Simulation summary

Ba2Co3S5 in Cmmm
functional: r2SCAN meta-GGA
remark: not the ground state
lowest zone-center optical phonon frequency (negative if imaginary): -68.69 1/cm